reaction O2* → 2 O* on Ru(0001) precovered with 2.0 tmm per nm², 1.02 nm² cell, tmm: trimethylenemethane; optB88-vdW//rev-vdW-DF2 (remark: the same calculation in rev-vdW-DF2 missed its lab check on clean surfaces' barriers; any barrier to entering the layer is left out; no saddle, as the path falls straight to the products; the top lies below the separated reactants or products); energy of the proposed path's top relative to the gas-phase reactant -2.52 eV